Computed values

neutral complex [CoCl(OH)(H₂O)₃] in water, trigonal bipyramidal, quartet | ωB97M-V/SMD//B3LYP-D4 with no outer waters | WBO(Co–Cl): 0.31 | Wiberg index W_Co–OH: 0.38 | lowest Wiberg index between cobalt and an aqua ligand: 0.11 | max Wiberg BO for Co–aqua bonds: 0.17